Relaxed structures from a DFT study of an O vacancy near the interface of amorphous La2O3 on amorphous HfO2

They can include metastable forms and reference structures, such as a clean host or a free molecule. Learned potentials proposed many of the starting structures, and made any amorphous part.

A periodic cell (Hf40La36O133, charge +1, net moment 1 μB), relaxed in HSE06:
209
Lattice="11 0 0 0 11 0 0 0 24.8596" pbc="T T T"
La 1.944 9.273 0.053
O 4.418 6.21 0.29
Hf 9.624 7.179 0.299
O 8.241 2.225 0.356
La 1.107 4.801 0.448
O 0.512 7.544 0.814
La 7.576 10.588 0.89
O 0.718 10.923 0.871
La 4.454 1.962 1.117
La 7.561 4.41 1.397
O 8.801 8.566 1.417
O 0.263 2.993 1.533
O 5.888 8.657 1.53
O 9.531 5.627 1.606
O 2.861 8.646 2.016
O 6.065 0.616 2.326
O 4.308 3.712 2.533
La 4.031 5.973 2.756
O 1.549 5.625 2.873
La 0.826 0.771 2.983
O 6.42 5.843 2.978
O 3.301 0.849 3.18
La 0.861 7.882 3.228
La 4.577 9.784 3.192
La 7.761 7.77 3.387
O 9.52 0.244 3.451
O 8.113 3.515 3.484
La 10.594 4.183 3.596
La 7.607 1.272 4.065
O 9.829 7.779 4.393
O 1.125 9.935 4.414
O 1.077 2.598 4.498
O 6.67 9.433 4.524
La 3.534 2.753 4.581
La 6.544 4.629 5.007
O 4.167 5.071 4.987
O 3.934 8.228 4.954
O 5.867 2.417 5.505
La 9.934 10.022 5.634
O 10.131 4.308 5.824
O 7.371 6.629 5.752
O 8.563 0.857 6.204
La 2.704 10.365 6.181
O 0.777 7.446 6.495
La 5.776 8.276 6.464
La 2.79 6.367 6.554
La 9.661 6.471 6.582
O 2.86 1.809 6.695
La 0.549 2.574 6.865
O 5.117 10.411 7.124
O 0.65 10.701 7.112
La 6.678 1.117 7.461
O 9.202 8.733 7.587
O 1.775 4.418 7.66
O 3.149 8.537 7.775
O 4.475 5.542 8.032
La 3.881 3.302 8.328
La 0.693 8.751 8.49
O 6.593 2.97 8.847
O 9.649 5.939 8.887
O 5.986 8.035 9.071
O 0.512 2.224 9.276
La 4.399 9.833 9.36
O 7.489 0.051 9.502
O 4.352 1.194 9.604
La 8.147 8.831 9.615
La 7.798 4.792 9.719
La 0.584 4.82 9.917
La 4.068 6.493 10.049
O 1.784 6.985 9.993
O 2.144 10.181 9.956
La 9.703 0.951 10.218
O 10.301 9.63 10.3
O 2.891 3.911 10.405
La 2.136 1.295 10.719
O 9.41 3.526 10.66
La 6.073 1.865 11.095
O 5.885 4.152 11.27
O 3.97 8.522 11.551
La 1.367 8.776 11.708
O 7.843 5.997 11.789
O 8.297 1.31 12.086
O 0.085 1.272 12.239
O 3.856 1.682 12.352
O 0.935 4.666 12.438
O 4.415 5.893 12.412
O 10.783 7.14 12.372
O 7.813 9.614 12.412
La 3.15 3.91 12.782
La 9.708 3.209 12.92
Hf 6.398 5.171 12.92
La 8.669 7.688 13.149
O 2.108 10.734 13.135
Hf 4.235 7.704 13.343
O 7.291 3.383 13.479
Hf 7.965 0.146 13.603
O 6.017 0.829 13.579
O 2.231 7.493 13.571
O 6.242 7.232 13.72
Hf 0.729 6.188 13.817
Hf 3.917 0.392 13.963
Hf 0.547 0.57 14.144
O 4.432 9.457 14.412
O 5.2 4.396 14.51
O 9.6 1.28 14.592
O 1.282 2.321 14.617
O 10.566 4.594 14.739
O 2.363 5.049 14.899
O 7.886 5.862 14.906
Hf 6.239 2.525 14.971
O 10.325 7.305 15.018
O 4.164 2.014 15.056
O 4.447 7.085 15.502
O 7.707 8.966 15.503
O 7.414 0.859 15.695
Hf 6.545 7.155 15.78
O 0.099 10.49 15.906
O 2.708 10.914 15.86
Hf 1.112 3.753 15.996
O 8.057 3.363 16.146
Hf 4.09 4.923 16.135
Hf 9.353 5.369 16.212
Hf 9.742 8.843 16.195
Hf 3.946 9.137 16.393
O 5.102 0.022 16.477
Hf 9.137 1.559 16.764
O 5.409 3.062 16.869
O 2.89 3.448 16.874
O 0.364 5.676 16.9
Hf 6.827 10.3 17.047
Hf 3.721 1.529 17.143
O 10.617 2.96 17.122
O 8.73 7.144 17.115
O 5.893 5.601 17.234
O 2.226 8.39 17.195
O 5.748 8.498 17.213
O 8.86 10.498 17.385
Hf 1.423 10.31 17.534
O 3.299 6.051 17.644
O 1.75 1.389 17.916
Hf 7.011 3.728 17.929
O 10.84 8.898 17.887
O 8.705 4.875 18.128
O 7.735 1.833 18.229
O 3.442 10.367 18.234
Hf 1.389 6.623 18.316
O 10.011 1.131 18.964
O 1.383 4.511 19
Hf 4.769 6.27 18.99
O 6.222 10.346 18.98
O 4.558 1.717 19.133
Hf 0.553 2.638 19.166
Hf 8.851 6.55 19.222
O 8.428 8.557 19.207
Hf 9.8 10.084 19.333
O 6.797 6.538 19.641
O 0.86 10.472 19.567
O 10.824 6.931 19.678
O 4.407 4.561 19.844
O 6.982 3.461 19.909
Hf 4.434 10.822 19.93
O 2.685 6.649 20.072
O 4.731 7.973 20.068
Hf 6.635 8.641 20.142
O 9.937 3.284 20.331
Hf 8.389 1.909 20.374
O 1.697 2.614 20.825
Hf 5.194 2.857 20.815
Hf 2.391 4.689 20.83
O 8.491 10.835 20.797
O 3.104 9.674 21.097
O 10.32 9.146 21.212
O 9.033 5.874 21.299
O 5.7 9.982 21.386
O 0.615 5.219 21.511
Hf 1.19 9.994 21.453
O 4.089 1.08 21.644
O 6.657 1.698 21.65
Hf 3.578 7.689 21.84
O 7.549 7.978 21.775
Hf 10.802 7.047 21.929
O 3.671 3.515 22.062
Hf 10.088 4.069 22.295
O 6.058 4.272 22.297
O 9.036 2.239 22.409
O 1.512 8.164 22.408
Hf 7.31 5.969 22.482
Hf 8.546 9.605 22.531
O 2.975 5.879 22.556
O 1.078 0.449 22.712
O 5.35 6.742 22.677
Hf 2.425 2.057 22.871
Hf 4.983 10.768 23.106
O 9.677 8.12 23.333
O 0.612 3.138 23.374
O 8.351 4.432 23.423
Hf 7.224 2.606 23.485
Hf 4.45 4.8 23.631
O 4.088 8.882 23.619
O 10.588 5.791 23.657
O 6.688 9.483 23.799
O 9.07 10.764 23.964
O 3.362 0.638 24.121
O 6.045 1.01 24.223
O 7.392 6.672 24.421
O 3.035 3.474 24.46
La 10.441 1.483 24.603
Hf 5.669 7.801 24.616
O 5.836 3.662 24.739

A periodic cell (Hf40La36O133), relaxed in HSE06:
209
Lattice="11 0 0 0 11 0 0 0 24.8596" pbc="T T T"
La 1.978 9.174 0.112
La 1.187 4.681 0.299
O 4.429 6.159 0.3
O 8.284 2.178 0.364
Hf 9.673 7.125 0.352
O 0.58 7.4 0.873
La 7.585 10.538 0.902
O 0.737 10.85 0.878
La 4.397 1.935 1.102
O 8.841 8.518 1.447
O 0.322 3.014 1.495
La 7.607 4.359 1.458
O 5.905 8.592 1.568
O 9.527 5.615 1.698
O 2.896 8.565 2.062
O 6.037 0.6 2.275
O 3.815 3.763 2.389
La 4.034 5.965 2.833
La 0.796 0.785 2.979
O 6.395 5.721 3.042
O 3.285 0.824 3.14
La 4.574 9.773 3.224
La 0.822 7.952 3.338
O 9.535 0.195 3.445
La 7.712 7.713 3.421
O 8.163 3.487 3.531
La 10.647 4.258 3.674
O 1.598 5.847 3.686
La 7.601 1.253 4.007
O 1.03 2.584 4.523
La 3.509 2.749 4.544
O 9.752 7.857 4.455
O 6.598 9.379 4.504
O 1.124 10.005 4.465
O 4.289 4.955 5.015
O 3.875 8.226 5.013
La 6.606 4.545 5.203
O 5.819 2.298 5.28
La 9.901 10.072 5.679
O 10.084 4.371 5.847
O 7.337 6.657 5.8
O 8.457 0.864 6.174
La 2.673 10.434 6.224
La 2.638 6.387 6.346
O 0.703 7.613 6.51
La 5.7 8.248 6.534
La 9.624 6.554 6.609
O 2.872 1.925 6.732
La 0.557 2.629 6.895
O 5.079 10.459 7.124
O 0.605 10.84 7.155
La 6.58 1.228 7.407
O 1.708 4.527 7.641
O 9.143 8.808 7.641
O 3.064 8.694 7.838
O 4.324 5.824 7.907
O 6.463 3.47 8.094
La 3.923 3.496 8.287
La 0.662 8.834 8.53
O 9.627 5.963 8.896
O 5.929 8.161 9.079
O 0.516 2.353 9.299
La 4.355 9.961 9.366
O 7.455 0.269 9.503
O 4.444 1.351 9.584
La 7.739 4.818 9.595
La 8.07 8.988 9.657
La 0.559 4.906 9.896
La 3.946 6.64 9.973
O 1.683 7.089 10.01
O 2.099 10.313 10.014
La 9.726 1.018 10.201
O 10.255 9.663 10.337
O 2.888 4.063 10.367
O 9.222 3.439 10.573
La 2.148 1.426 10.7
O 5.9 4.102 11.146
La 6.097 1.814 11.272
O 3.931 8.591 11.552
O 7.83 5.969 11.746
La 1.291 8.867 11.771
O 8.335 1.242 12.101
O 0.11 1.383 12.209
O 4.423 5.912 12.328
O 7.709 9.575 12.329
O 3.852 1.706 12.376
O 0.91 4.677 12.411
O 10.765 7.136 12.375
La 3.128 3.964 12.751
Hf 6.365 5.165 12.831
La 9.626 3.253 12.878
La 8.655 7.69 13.121
O 2.066 10.76 13.181
Hf 4.23 7.716 13.313
O 7.21 3.339 13.371
O 2.227 7.477 13.546
Hf 8.019 0.047 13.598
O 6.014 0.793 13.578
O 6.223 7.21 13.682
Hf 0.719 6.188 13.807
Hf 3.877 0.391 13.987
Hf 0.452 0.594 14.109
O 4.399 9.451 14.413
O 9.564 1.429 14.503
O 5.197 4.38 14.475
O 1.316 2.305 14.628
O 10.579 4.576 14.726
O 7.882 5.844 14.848
O 2.371 5.037 14.882
Hf 6.271 2.487 14.955
O 10.295 7.252 15.041
O 4.19 1.989 15.086
O 4.44 7.064 15.474
O 7.655 8.956 15.47
O 7.46 0.776 15.664
Hf 6.54 7.126 15.752
O 2.699 10.879 15.896
Hf 1.114 3.727 15.981
O 8.064 3.299 16.057
Hf 4.104 4.905 16.113
Hf 9.382 5.46 16.149
Hf 9.711 8.925 16.108
O 10.956 10.928 16.128
Hf 3.934 9.104 16.402
O 5.103 0.005 16.49
Hf 9.258 1.428 16.639
O 5.453 3.025 16.872
O 2.903 3.432 16.864
O 0.386 5.656 16.903
Hf 6.82 10.253 17.033
O 8.69 7.189 17.076
Hf 3.758 1.524 17.166
O 10.679 2.861 17.151
O 5.917 5.577 17.199
O 2.211 8.374 17.177
O 5.737 8.453 17.212
O 8.819 10.449 17.443
O 3.335 6.041 17.642
Hf 1.435 10.337 17.551
O 10.842 8.941 17.779
Hf 7.115 3.648 17.863
O 1.835 1.366 18.034
O 8.749 4.88 18.041
O 7.918 1.817 18.203
Hf 1.424 6.597 18.312
O 3.471 10.306 18.26
O 1.415 4.501 19.007
Hf 4.832 6.243 18.968
O 6.239 10.3 18.984
O 4.61 1.677 19.139
O 10.117 1.038 19.168
Hf 0.563 2.618 19.169
Hf 8.88 6.515 19.194
O 8.474 8.499 19.246
Hf 9.851 10.003 19.351
O 6.843 6.512 19.63
O 0.933 10.3 19.578
O 10.85 6.941 19.66
O 4.447 4.551 19.839
O 7.024 3.406 19.862
Hf 4.461 10.781 19.937
O 2.707 6.634 20.09
O 4.782 7.922 20.095
Hf 6.68 8.62 20.161
O 9.934 3.296 20.314
Hf 8.439 1.847 20.36
O 1.715 2.607 20.84
Hf 5.256 2.834 20.79
Hf 2.429 4.668 20.823
O 8.47 10.739 20.805
O 3.156 9.637 21.157
O 9.063 5.855 21.297
O 10.345 9.111 21.261
O 5.729 9.951 21.403
O 0.644 5.198 21.513
Hf 1.231 9.937 21.484
O 6.704 1.678 21.645
O 4.119 1.049 21.65
O 7.561 7.938 21.811
Hf 10.82 7.012 21.941
Hf 3.61 7.638 21.852
O 3.728 3.493 22.027
Hf 10.106 4.03 22.272
O 6.115 4.233 22.309
O 9.087 2.187 22.411
O 1.54 8.114 22.436
Hf 7.355 5.938 22.51
Hf 8.572 9.555 22.55
O 2.995 5.832 22.585
O 1.096 0.435 22.693
O 5.38 6.679 22.7
Hf 2.482 2.008 22.82
Hf 4.999 10.71 23.122
O 0.639 3.115 23.37
O 8.395 4.386 23.421
O 9.707 8.067 23.375
Hf 7.258 2.563 23.495
Hf 4.508 4.762 23.621
O 10.614 5.737 23.667
O 4.111 8.819 23.652
O 6.697 9.434 23.832
O 9.081 10.725 23.982
O 3.378 0.585 24.125
O 6.064 0.976 24.205
O 3.072 3.39 24.38
O 7.418 6.616 24.455
La 10.479 1.425 24.58
Hf 5.686 7.741 24.652
O 5.863 3.624 24.773

A periodic cell (Hf40La36O133, charge -1, net moment 1 μB), relaxed in HSE06:
209
Lattice="11 0 0 0 11 0 0 0 24.8596" pbc="T T T"
La 1.964 9.175 0.098
La 1.178 4.688 0.294
O 4.429 6.16 0.306
Hf 9.659 7.122 0.344
O 8.281 2.185 0.37
O 0.569 7.397 0.872
La 7.578 10.534 0.896
O 0.727 10.85 0.874
La 4.395 1.933 1.097
O 8.832 8.514 1.448
O 0.321 3.016 1.498
La 7.596 4.351 1.482
O 5.899 8.585 1.567
O 9.511 5.615 1.7
O 2.883 8.576 2.054
O 6.031 0.592 2.273
O 3.833 3.755 2.4
La 4.045 5.954 2.844
La 0.794 0.776 2.979
O 3.28 0.817 3.139
O 6.392 5.716 3.058
La 4.57 9.765 3.221
La 0.821 7.942 3.332
La 7.711 7.7 3.426
O 9.539 0.191 3.454
O 8.164 3.479 3.553
La 10.645 4.245 3.685
O 1.595 5.836 3.675
La 7.594 1.241 4.009
O 1.027 2.57 4.532
La 3.508 2.738 4.549
O 9.754 7.85 4.458
O 6.597 9.373 4.5
O 1.124 9.994 4.465
O 4.287 4.941 5.032
O 3.878 8.211 5.008
O 5.809 2.274 5.267
La 6.597 4.524 5.267
La 9.902 10.065 5.687
O 7.338 6.653 5.811
O 10.098 4.366 5.861
O 8.438 0.846 6.174
La 2.67 10.431 6.227
La 2.642 6.383 6.36
O 0.706 7.606 6.522
La 5.701 8.251 6.54
La 9.628 6.551 6.62
O 2.876 1.917 6.739
La 0.569 2.62 6.919
O 5.078 10.463 7.119
O 0.604 10.843 7.155
La 6.573 1.232 7.417
O 1.726 4.515 7.645
O 9.147 8.802 7.646
O 3.063 8.706 7.835
O 4.324 5.83 7.915
O 6.478 3.522 7.977
La 3.917 3.495 8.311
La 0.667 8.829 8.55
O 9.638 5.954 8.9
O 5.93 8.178 9.069
O 0.541 2.349 9.327
La 4.353 9.97 9.373
O 7.469 0.271 9.498
O 4.474 1.359 9.583
La 7.741 4.808 9.582
La 8.069 8.992 9.668
La 0.567 4.909 9.924
La 3.946 6.637 9.99
O 1.687 7.085 10.003
O 2.099 10.315 10.029
La 9.737 1.005 10.229
O 10.261 9.641 10.344
O 2.896 4.093 10.378
O 9.2 3.415 10.562
La 2.153 1.412 10.764
O 5.924 4.102 11.116
La 6.133 1.811 11.312
O 3.944 8.586 11.553
O 7.818 5.986 11.712
La 1.291 8.876 11.814
O 8.35 1.217 12.119
O 0.116 1.356 12.219
O 4.436 5.902 12.322
O 7.733 9.571 12.325
O 3.893 1.739 12.386
O 0.901 4.661 12.418
O 10.777 7.117 12.359
La 3.128 3.971 12.775
Hf 6.374 5.168 12.826
La 9.635 3.23 12.884
La 8.66 7.675 13.098
O 2.107 10.82 13.132
O 7.197 3.327 13.344
Hf 4.241 7.708 13.319
O 2.239 7.44 13.527
Hf 8.039 0.013 13.646
O 6.019 0.78 13.592
O 6.228 7.21 13.671
Hf 0.704 6.184 13.82
Hf 3.897 0.395 13.994
Hf 0.466 0.555 14.144
O 4.38 9.442 14.407
O 9.57 1.452 14.474
O 5.194 4.381 14.47
O 1.33 2.3 14.633
O 10.581 4.551 14.729
O 7.858 5.806 14.798
O 2.367 5.036 14.895
Hf 6.272 2.494 14.953
O 10.226 7.192 15.01
O 4.195 1.994 15.096
O 7.612 8.976 15.422
O 4.449 7.061 15.475
O 7.439 0.8 15.677
Hf 6.573 7.128 15.753
O 2.687 10.876 15.873
O 8.055 3.319 16.035
Hf 1.11 3.711 15.988
Hf 9.745 8.996 16.007
Hf 4.109 4.904 16.119
Hf 9.359 5.455 16.121
O 10.961 0.123 16.209
Hf 3.94 9.089 16.401
O 5.1 10.984 16.473
Hf 9.268 1.406 16.588
O 5.466 3.013 16.882
O 2.909 3.429 16.871
O 0.373 5.67 16.898
O 8.594 7.162 17.036
Hf 6.83 10.237 17.014
Hf 3.761 1.521 17.169
O 10.681 2.864 17.177
O 5.918 5.57 17.208
O 2.232 8.358 17.21
O 5.737 8.439 17.221
Hf 1.431 10.336 17.516
O 8.812 10.481 17.457
O 3.339 6.03 17.65
O 10.828 8.981 17.717
Hf 7.138 3.635 17.863
O 8.76 4.873 18.036
O 1.847 1.369 18.056
O 7.988 1.844 18.223
O 3.474 10.324 18.244
Hf 1.424 6.596 18.301
O 1.417 4.507 19.012
Hf 4.846 6.245 18.962
O 6.228 10.306 18.971
O 4.614 1.682 19.142
Hf 0.555 2.615 19.167
Hf 8.871 6.522 19.157
O 8.464 8.501 19.218
O 10.151 1.022 19.297
Hf 9.856 9.991 19.324
O 6.851 6.513 19.649
O 10.839 6.964 19.639
O 0.948 10.246 19.55
O 7.016 3.405 19.867
O 4.446 4.563 19.853
Hf 4.456 10.783 19.927
O 2.702 6.644 20.1
O 4.788 7.928 20.09
Hf 6.685 8.639 20.154
O 9.922 3.318 20.317
Hf 8.446 1.841 20.364
O 1.71 2.62 20.849
Hf 5.256 2.838 20.79
Hf 2.426 4.675 20.822
O 8.431 10.711 20.792
O 3.155 9.641 21.156
O 9.063 5.871 21.29
O 10.336 9.12 21.256
O 5.719 9.958 21.399
O 0.641 5.213 21.513
Hf 1.226 9.942 21.465
O 4.111 1.054 21.649
O 6.701 1.683 21.657
Hf 3.602 7.641 21.838
O 7.557 7.951 21.812
Hf 10.807 7.021 21.928
O 3.726 3.499 22.032
Hf 10.102 4.038 22.262
O 6.108 4.238 22.313
O 9.092 2.187 22.422
O 1.533 8.123 22.425
Hf 7.349 5.945 22.491
Hf 8.571 9.563 22.539
O 2.99 5.839 22.596
O 1.092 0.439 22.682
O 5.373 6.684 22.697
Hf 2.476 2.014 22.814
Hf 4.992 10.715 23.117
O 0.634 3.124 23.373
O 8.388 4.393 23.404
O 9.71 8.078 23.375
Hf 7.256 2.571 23.496
Hf 4.503 4.767 23.62
O 10.606 5.744 23.667
O 4.104 8.823 23.653
O 6.686 9.44 23.833
O 9.07 10.734 23.98
O 3.37 0.587 24.125
O 6.056 0.981 24.209
O 3.068 3.396 24.385
O 7.417 6.624 24.441
La 10.472 1.431 24.574
Hf 5.68 7.743 24.644
O 5.861 3.628 24.779

A periodic cell (Hf40La36O133, charge -1, net moment 1 μB), relaxed in HSE06:
209
Lattice="11 0 0 0 11 0 0 0 24.8596" pbc="T T T"
La 1.991 9.16 0.101
La 1.205 4.682 0.282
O 4.468 6.154 0.307
Hf 9.672 7.113 0.342
O 8.317 2.182 0.363
O 0.591 7.377 0.866
La 7.613 10.535 0.904
O 0.746 10.833 0.882
La 4.411 1.937 1.09
O 0.339 3.016 1.496
La 7.612 4.34 1.488
O 8.869 8.509 1.465
O 5.929 8.581 1.573
O 9.517 5.62 1.72
O 2.901 8.547 2.058
O 6.037 0.591 2.266
O 3.803 3.755 2.394
La 4.053 5.955 2.84
La 0.784 0.769 2.983
O 6.39 5.711 3.055
O 3.274 0.802 3.17
La 4.581 9.759 3.214
La 0.796 7.938 3.304
La 7.717 7.685 3.429
O 9.523 0.18 3.459
O 8.163 3.466 3.559
La 10.643 4.247 3.688
O 1.591 5.855 3.722
La 7.574 1.237 4.024
O 1.004 2.561 4.543
La 3.484 2.745 4.547
O 9.755 7.829 4.482
O 6.603 9.368 4.497
O 1.103 9.974 4.462
O 4.276 4.933 5.032
O 3.886 8.217 5.011
O 5.784 2.256 5.272
La 6.58 4.517 5.296
La 9.882 10.057 5.672
O 7.324 6.655 5.825
O 10.085 4.364 5.863
O 8.421 0.839 6.194
La 2.675 10.483 6.202
La 2.619 6.398 6.338
La 5.687 8.266 6.535
O 0.678 7.578 6.593
La 9.606 6.535 6.655
O 2.841 1.937 6.761
La 0.514 2.637 6.939
O 5.104 10.492 7.118
O 0.584 10.883 7.129
La 6.565 1.254 7.442
O 1.703 4.531 7.652
O 9.15 8.785 7.655
O 3.048 8.815 7.815
O 6.44 3.594 7.859
O 4.312 5.881 7.886
La 3.911 3.516 8.278
La 0.665 8.913 8.524
O 9.57 5.811 8.94
O 5.889 8.163 9.089
O 0.335 2.431 9.376
La 4.347 10.066 9.382
O 4.551 1.432 9.53
O 7.393 0.197 9.571
La 7.616 4.757 9.561
La 8.034 8.955 9.668
La 0.652 5.02 9.895
O 1.739 7.12 9.946
La 4.029 6.712 9.967
O 2.079 10.406 10.004
La 9.639 0.944 10.291
O 2.854 4.057 10.324
O 10.237 9.591 10.364
O 8.505 2.998 10.581
La 2.043 1.488 10.755
O 5.788 4.166 11.139
La 6.203 1.852 11.329
O 3.928 8.635 11.531
O 7.981 5.705 11.841
La 1.334 8.832 11.762
O 0.005 1.444 12.179
O 7.613 9.364 12.224
O 3.821 1.758 12.323
O 4.44 5.99 12.31
O 10.838 7.05 12.307
O 0.928 4.624 12.394
O 8.4 1.061 12.45
La 3.194 4.012 12.684
La 9.453 3.287 12.873
Hf 6.333 5.174 12.868
La 8.727 7.538 13.059
O 1.966 10.742 13.061
O 7.105 3.282 13.327
Hf 4.271 7.791 13.33
O 2.281 7.427 13.533
O 5.905 0.771 13.594
O 6.255 7.208 13.646
Hf 7.728 10.705 13.655
Hf 0.76 6.158 13.81
Hf 0.287 0.5 13.994
Hf 3.655 0.531 13.981
O 1.776 1.964 14.407
O 4.321 9.581 14.354
O 5.186 4.433 14.498
O 10.601 4.612 14.696
O 10.215 2.079 14.789
O 7.892 5.814 14.783
O 2.311 4.888 14.859
Hf 6.267 2.427 14.971
O 10.274 7.261 14.965
O 4.251 2.038 15.135
O 7.667 9.05 15.313
O 4.479 7.208 15.459
O 7.551 0.833 15.595
Hf 1.022 3.335 15.612
Hf 6.582 7.106 15.756
O 8.029 3.318 16.033
Hf 9.777 9.068 15.954
O 2.774 10.895 15.955
Hf 4.018 4.742 16.145
Hf 9.415 5.512 16.139
O 0.051 10.979 16.111
Hf 4.011 9.145 16.37
O 5.206 0.068 16.53
Hf 9.342 1.437 16.588
O 2.733 3.303 16.804
O 5.397 3.074 16.933
O 0.266 5.844 16.97
O 8.554 7.202 16.988
Hf 6.889 10.281 17.06
Hf 3.771 1.502 17.206
O 10.782 2.883 17.189
O 5.912 5.588 17.176
O 2.309 8.38 17.187
O 5.838 8.499 17.188
O 8.884 10.483 17.413
Hf 1.484 10.303 17.54
O 3.344 5.98 17.607
O 10.86 8.955 17.686
Hf 7.14 3.66 17.843
O 8.763 4.895 18.021
O 1.874 1.298 18.129
O 7.994 1.84 18.183
Hf 1.435 6.603 18.295
O 3.545 10.311 18.272
Hf 4.855 6.253 18.931
O 1.455 4.559 19.036
O 6.298 10.327 19.001
Hf 0.625 2.657 19.12
Hf 8.914 6.536 19.149
O 10.191 1.024 19.214
O 4.643 1.682 19.165
O 8.502 8.512 19.201
Hf 9.903 9.99 19.316
O 6.881 6.523 19.616
O 0.977 10.189 19.559
O 10.87 6.996 19.684
O 4.496 4.569 19.834
O 7.064 3.403 19.85
Hf 4.508 10.783 19.948
O 2.779 6.654 20.098
O 4.827 7.949 20.06
Hf 6.725 8.628 20.15
Hf 8.495 1.845 20.334
O 9.981 3.305 20.298
O 1.765 2.643 20.843
Hf 5.304 2.846 20.785
Hf 2.469 4.693 20.829
O 8.495 10.732 20.781
O 3.2 9.651 21.182
O 9.091 5.858 21.273
O 10.364 9.137 21.275
O 5.77 9.944 21.419
O 0.684 5.227 21.53
Hf 1.262 9.936 21.478
O 6.749 1.688 21.642
O 4.158 1.056 21.666
Hf 3.65 7.645 21.829
O 7.61 7.945 21.801
Hf 10.832 7.029 21.929
O 3.776 3.509 22.028
Hf 10.14 4.036 22.248
O 6.152 4.243 22.312
O 9.133 2.187 22.406
O 1.567 8.119 22.426
Hf 7.392 5.942 22.493
Hf 8.601 9.574 22.534
O 3.034 5.85 22.602
O 1.128 0.449 22.676
O 5.418 6.692 22.691
Hf 2.516 2.022 22.797
Hf 5.02 10.708 23.129
O 0.668 3.127 23.367
O 8.426 4.386 23.397
O 9.733 8.085 23.383
Hf 7.297 2.567 23.486
Hf 4.542 4.768 23.617
O 10.619 5.741 23.669
O 4.137 8.819 23.669
O 6.724 9.432 23.844
O 9.097 10.738 23.981
O 3.398 0.587 24.134
O 6.091 0.978 24.204
O 3.101 3.398 24.374
O 7.455 6.618 24.446
La 10.51 1.429 24.562
Hf 5.715 7.741 24.649
O 5.89 3.619 24.777
